Calculated properties

When Cd4 S6 Se1 Zn3 (C2, monoclinic) (small pair separation) is calculated with Stillinger-Weber (force field), the pair binding energy (negative = bound) is -0.047 eV. We ran HSE06 on indium on the titanium site (In_Ti) in Ge1 Hf2 O8 Ti1 (Pmmm, orthorhombic) (1/4 substitution) (remark: doubtful: it includes the strain energy of another functional's geometry) and found that its ΔE_sub is 7.70 eV. When Se2 Ta1 Te2 Zr1 (P-3m1, trigonal) is calculated with HSE06+D3(BJ), the electronic DOS in a window of about ±0.4 eV centered on the Fermi energy is 0.327 states/eV per atom. When a (010) slab of Ge1 La3 Pd3 (Imm2, orthorhombic) (film thickness 6.5 Å) is calculated with HSE06 (remark: doubtful: it includes the strain energy of another functional's geometry), the γ_surf is 1.03 J/m². When the neutral niobium vacancy (V_Nb) in Cr3 Nb2 Si1 (P63/mmc, hexagonal) (cell size N_atoms = 36) is calculated with PBEsol, the electronic DOS in a window of about ±0.4 eV centered on the Fermi energy is 0.714 states/eV per atom. When Pb substituting for Al in Ga3AlBAs5 (Imm2) (1 in 5) is calculated with r2SCAN+SOC (remark: doubtful: it includes the strain energy of another functional's geometry), the ΔE_sub is 2.60 eV. We ran r²SCAN on a neutral Cu vacancy in Mn2CuGe (P4/mmm) (32-atom cell, from the pure elements) and found that its E_form is 0.82 eV. We ran GW (G0W0@r2SCAN) on Sn2PtSe2S4 (Cm) and found that its calculated bandgap is 1.83 eV.